Computed values

Within LDA, Cs2GeCl6 in Fm-3m (-2.25% biaxial strain in the (001) plane) is found to have a computed band gap of 1.9 eV. Within HSE06@PBE, CaGa4O7 in C2/c (-2% uniaxial strain along [001]) is found to have a computed band gap of 4.1 eV.